DFT results

BaCaPdO4 [P2/m]; vdW-DF3-opt1; speed of sound (shear waves, polycrystal) 2.972 km s⁻¹; elastic Debye temperature θD 387.8 K